Simulation summary

Bi₄GeTe₆S (space group P3̄m1) by r²SCAN+rVV10 -> Bi c-axis RMS displacement at 298 K 0.131 Å, u_rms of Bi perpendicular to c at 298 K 0.111 Å, Ge c-axis RMS displacement at 298 K 0.145 Å, u_rms of Ge perpendicular to c at 298 K 0.134 Å, Te c-axis RMS displacement at 298 K 0.113 Å, u_rms of Te perpendicular to c at 298 K 0.102 Å
BaAsF (space group Cmcm) by r²SCAN+rVV10 -> Ba a-axis RMS displacement at 298 K 0.094 Å, r.m.s. amplitude of vibration of barium parallel to the b axis at 298 K 0.116 Å, Ba c-axis RMS displacement at 298 K 0.096 Å, As a-axis RMS displacement at 298 K 0.128 Å, r.m.s. amplitude of vibration of arsenic parallel to the b axis at 298 K 0.127 Å, As c-axis RMS displacement at 298 K 0.104 Å
SrAl₂P₂ (space group P6₃/mmc) by DFT-r2SCAN -> Sr c-axis RMS displacement at 298 K 0.093 Å, u_rms of Sr perpendicular to c at 298 K 0.084 Å, Al c-axis RMS displacement at 298 K 0.082 Å, u_rms of Al perpendicular to c at 298 K 0.090 Å, P c-axis RMS displacement at 298 K 0.088 Å, u_rms of P perpendicular to c at 298 K 0.079 Å
BaCaSn (space group Pnma) by DFT-r2SCAN -> Ba a-axis RMS displacement at 298 K 0.124 Å, r.m.s. amplitude of vibration of barium parallel to the b axis at 298 K 0.128 Å, Ba c-axis RMS displacement at 298 K 0.128 Å, Ca a-axis RMS displacement at 298 K 0.122 Å, r.m.s. amplitude of vibration of calcium parallel to the b axis at 298 K 0.114 Å, Ca c-axis RMS displacement at 298 K 0.118 Å
Na₃LiP₂O₇ (space group C222₁) by DFT-r2SCAN -> Na a-axis RMS displacement at 298 K 0.113 Å, r.m.s. amplitude of vibration of sodium parallel to the b axis at 298 K 0.165 Å, Na c-axis RMS displacement at 298 K 0.140 Å, Li a-axis RMS displacement at 298 K 0.125 Å, r.m.s. amplitude of vibration of lithium parallel to the b axis at 298 K 0.109 Å, Li c-axis RMS displacement at 298 K 0.112 Å
ordered Fe₃Ge₀.₅Si₀.₅ (space group P4/mmm) by DFT-r2SCAN -> Fe c-axis RMS displacement at 298 K 0.090 Å, u_rms of Fe perpendicular to c at 298 K 0.082 Å, Ge c-axis RMS displacement at 298 K 0.071 Å, u_rms of Ge perpendicular to c at 298 K 0.087 Å, Si c-axis RMS displacement at 298 K 0.077 Å, u_rms of Si perpendicular to c at 298 K 0.108 Å
LaCuTe₂ (space group P2/m) by r²SCAN+rVV10 -> La a-axis RMS displacement at 298 K 0.107 Å, r.m.s. amplitude of vibration of lanthanum parallel to the b axis at 298 K 0.090 Å, La c-axis RMS displacement at 298 K 0.098 Å, Cu a-axis RMS displacement at 298 K 0.127 Å, r.m.s. amplitude of vibration of copper parallel to the b axis at 298 K 0.121 Å, Cu c-axis RMS displacement at 298 K 0.135 Å
kesterite Cu₂BeSnSe₄ by DFT-r2SCAN -> Se c-axis RMS displacement at 298 K 0.096 Å, u_rms of Se perpendicular to c at 298 K 0.095 Å
orthorhombic neodymium cobaltite (space group Pnma) by r²SCAN+U -> O a-axis RMS displacement at 298 K 0.077 Å, r.m.s. amplitude of vibration of oxygen parallel to the b axis at 298 K 0.072 Å, O c-axis RMS displacement at 298 K 0.071 Å
ordered YAgSe₁.₅S₀.₅ (space group Cm) by DFT-r2SCAN -> Se a-axis RMS displacement at 298 K 0.107 Å, r.m.s. amplitude of vibration of selenium parallel to the b axis at 298 K 0.096 Å, Se c-axis RMS displacement at 298 K 0.101 Å, S a-axis RMS displacement at 298 K 0.088 Å, r.m.s. amplitude of vibration of sulfur parallel to the b axis at 298 K 0.115 Å, S c-axis RMS displacement at 298 K 0.102 Å
CaRhIn (space group Pnma) by DFT-r2SCAN -> In a-axis RMS displacement at 298 K 0.098 Å, r.m.s. amplitude of vibration of indium parallel to the b axis at 298 K 0.096 Å, In c-axis RMS displacement at 298 K 0.094 Å
BaSm2O4 (space group Pnma) by DFT-r2SCAN -> O a-axis RMS displacement at 298 K 0.092 Å, r.m.s. amplitude of vibration of oxygen parallel to the b axis at 298 K 0.079 Å, O c-axis RMS displacement at 298 K 0.089 Å